First-principles data

When O6 Sc2 Si1 Zn1 (I4/m) (2 GPa) is calculated with PET-MAD-S 1.6 (machine-learned potential), the volume is 9.6 Å³/atom. When a 2D sheet of In2 Se1 Te1 is calculated with GGA-PBE (remark: doubtful), the electron affinity is 4.22 eV.